1. La3Pt7Ag2 (space group C2/m): DFT (PBEsol) average DOS within approximately ±0.4 eV of the Fermi level 0.561 states/eV per atom
2. orthorhombic niobium germanide Nb5Ge3 (space group Fmmm): DFT (PBEsol) average DOS within approximately ±0.4 eV of the Fermi level 0.442 states/eV per atom